DFT results

Q: What does HSE06-D3//r²SCAN+rVV10 give for CF adsorbed on OH-terminated amorphous SiO₂ (4.1 OH nm⁻²) (adsorbed as the whole molecule, 0.69 per square nanometre) (remark: the same calculation in r2SCAN+rVV10 missed its lab check; one small patch, and a learned potential made the glass; the surface is metastable, as it has a lower form; at best metastable, as a reacted form is lower in r2SCAN+rVV10)?
A: The energy of adsorption, negative when adsorption is favorable is -0.41 eV.

Task: estimate the r²SCAN+rVV10 result for the reaction [C5H7O2]* + HfCl4 → Cl* + [C5H7O2]HfCl3* at a full inhibitor layer of acetylacetone (enol) (bound by Hacac + OH* → C5H7O2* + H2O; 3.6 per nm²) on a-Al₂O₃ (7.2 OH/nm²) (lateral cell area: 1.11 nm²) (remark: not checked against measurements; an unconfirmed saddle; one patch of a glass that a learned potential made; the slab has a lower form).
Answer: transition-state energy relative to the separated reactants -0.24 eV and activation energy from the adsorbed state 1.35 eV

Task: estimate the r²SCAN+rVV10//rev-vdW-DF2 result for CH₃C(O)CHC(CH₂)O on the Al/Sc-terminated (111) surface of Al₃Sc (remark: the same calculation in rev-vdW-DF2 missed its lab check).
Answer: formation energy relative to CH₄(g), H₂O(g) and H₂(g) 3.87 eV

Q: What does r2SCAN give for tetragonal HfAg (space group P4/nmm) (at the r2SCAN equilibrium geometry)?
A: The average carrier speed at the Fermi level is 5.46 ×10⁵ m/s.

Task: estimate the r²SCAN+rVV10 result for a Cl atom (bonded to 3 Mo of the surface; one of 4 alike) of reacted WCl5 (split into ClW (on Mo) and 4 × Cl (on Mo)) on bare Mo(110) slab (adsorbed at a surface density of 0.89 × 10¹⁴ per cm²) (remark: other products may be lower).
Answer: shortest Cl(adsorbate)–Mo(surface) bond length 2.47 Å, longest adsorbate–surface Cl–Mo bond 2.60 Å and height h above the top non-H atom of the adsorbate-free slab 2.0 Å

Task: estimate the ωB97M-V/SMD//B3LYP-D4 result for the Ge(OH)₃–Cl species in the aqueous phase (before the bond indicated by the dash is attacked).
Answer: Ge-Cl WBO (bond to leaving group) 0.84, IAO charge on the central Ge atom 1.64 e, charge of the departing Cl atom in the intrinsic atomic orbital basis -0.35 e, HOMO level -11.541 eV and LUMO eigenvalue (state may have diffuse character) 0.350 eV

Q: What does transition-state theory on rev-vdW-DF2//r²SCAN+rVV10 give for the reaction N-H* + Hf(MeCp)2Me2 → N-Hf(MeCp)2Me* + CH4 (Hf(MeCp)2Me2 = dimethylbis(methylcyclopentadienyl)hafnium) at a full inhibitor layer of acetylacetone (enol) (bound by Hacac + NH2* → C5H7O2* + NH3; 3.4 per nm²) on amorphous Si3N4 with 4.3 NH2 and 4.3 NH per nm² (1.16 nm² cell, gas at 10 Pa) (remark: not checked against measurements; from a constrained structure, not a true saddle; its edge-sharing tetrahedra may be unusually reactive; one patch of a glass that a learned potential made; the final products' energy is unknown; the slab has a lower form; with estimated vibrations)?
A: The log10 of the net rate per site in s⁻¹ at 150 °C, for this reaction in the absence of competing ones is -97.4, the log10 of the net rate per site in s⁻¹ at 250 °C, for this reaction in the absence of competing ones is -79.4 and the log10 of the net rate per site in s⁻¹ at 350 °C, for this reaction in the absence of competing ones is -67.2.

Q: What does r²SCAN on HSE06 geometries give for an As–Pt defect pair (AsSi–PtSi) in Si (charge 0, spin 1/2, about Cs symmetry, nucleus: Pt with 3 Si at 2.31 to 2.33 Å and 1 As at 2.43 Å, part of the defect and with the most spin) (remark: transition-metal guests' couplings missed their lab check; the orbital term is left out, and may be large; in a test radical the isotropic part was over 25% off the all-electron value)?
A: The axial component (A_∥ − A_iso)/2 of the ¹⁹⁵Pt hyperfine tensor is 269 MHz.

Task: estimate the DD-r²SCAN result for a Li–Li defect pair (LiZn–LiZn) in monoclinic InGaZnO₄ (space group P2/m) (ordered cation sublattice, most stable configuration taken separately for each charge state) (remark: the pair may not be bound; not checked against measurements).
Answer: V_rel (q = -2, E_F = VBM) -5.8 Å^3, relaxation volume (charge state -2, electron reservoir at the CBM) -13.2 Å^3, dΔE_f/dε for (001) in-plane biaxial strain (positive in tension), q = -2, ε_F = 0 at the VBM -110 meV/% and strain sensitivity of the charged-state formation energy at the VBM, q = -2, uniaxial tensile stress along [100], signed per unit tensile strain -21 meV/%

Q: What does B3LYP-D4/C-PCM give for the second transition state in the aqueous cleavage of the Si-O bond of Si(CH3)(OH)2-OSi(OH)3 (a cluster model of a low-k organosilicate) by HF with H3O⁺ (3 further explicit waters, etchant at 1 mol/L, its parts already together, associative path; at this point: H transfer)?
A: The d(Si–O) for the bond to the leaving group is 1.864 Å and the imaginary frequency magnitude is 516 cm-1.

Q: What does r²SCAN+rVV10 give for polar orthorhombic Hf₀.₅Zr₀.₅O₂ whose cation sites are 3.12% La and 3.12% Al, with 1.56% of the O sites vacant to compensate (zero stress, single Hf₁₅Zr₁₅LaAlO₆₃ SQS, homogeneous polarization switching via Pbcm, O ions crossing the cation planes)?
A: The transition-state cell volume normalized per cation site is 32.87 Å^3 and the calculated band gap (at the transition state) is 3.96 eV.

Task: estimate the harmonic transition-state theory on r²SCAN+rVV10//rev-vdW-DF2 result for *CH₂OH → *HCHO + *H over Ru(10-15) (remark: the same calculation in rev-vdW-DF2 missed its lab check on barriers).
Answer: log10(k_f/s⁻¹) at 200 °C 8.0, log10(k_f/s⁻¹) at 300 °C 8.8, log10(k_f/s⁻¹) at 400 °C 9.5 and log10 of the reverse rate constant in s⁻¹ at 300 °C, per site at unit coverages 2.8